formula; symmetry; measured; functional; remark; formation energy [eV per atom]
Ca₃Sb₂P; P6₃, hexagonal; -; LDA; -; -0.99
Pb₂Sn₄CdHgTe₈; Fmmm, orthorhombic; -; PBEsol; -; -0.27
TiPt₄; Imma, orthorhombic; -; r2SCAN; -; -0.70
VO2; I4/m; V2O4 (alpha, P21/c): formation enthalpy = -1427.2 kJ/mol (298 K); HSE06; doubtful: it includes the strain energy of another functional's geometry; -2.50
NiAuIn2; P-3m1; -; BEEF-vdW; doubtful: it includes the strain energy of another functional's geometry; -0.12
MgV₂Cl₆; C2/m, monoclinic; -; HSE06+D3(BJ); "not the ground state; doubtful: it includes the strain energy of another functional's geometry"; -1.95
ZnSnPSb; Cc; -; r2SCAN+SOC; doubtful: it includes the strain energy of another functional's geometry; -0.16
V₂CoPd; P4/mmm, tetragonal; -; r2SCAN+rVV10; -; -0.13
LaAu₂; Imma, orthorhombic; -; HSE06; doubtful: it includes the strain energy of another functional's geometry; -0.83
Ti₃Fe₃AsP₂; P6̄2m, hexagonal; -; rSCAN; doubtful: it includes the strain energy of another functional's geometry; -0.84
Co₁₁Cu₃; P6̄m2, hexagonal; -; r2SCAN; -; 0.05
Mg2Zn5O7; Immm; -; PBEsol; -; -1.76